Calculated properties

PBE run on tetragonal TiAu2 [I4/mmm] finished: DOS within ~0.2 eV of E_F = 0.565 states/eV per atom, average v_F = 2.245 10⁵ m/s, spin polarisation near the Fermi level = 39.06 %, maximum atom-resolved spin moment = 0.270 μ_B
PBEsol run on tetragonal HfPdNi2Ge2 [P4mm], [100], [001] shear strain component = +3.6% finished: DOS within ~0.2 eV of E_F = 0.974 states/eV per atom, strain energy = 1.013 meV atom⁻¹, shearing stress (τ) = 0.713 GPa